calcium indium nitride Ca7In3N2 (Cmmm) / r2SCAN / imaginary part of the interband dielectric function at 3 eV: 12 / imaginary part of the interband dielectric function at 5 eV: 4.5
rubidium lanthanum fluoride Rb2LaF6 (P-62m) / HSE06 / calculated single-spin-channel band gap: 9.55 eV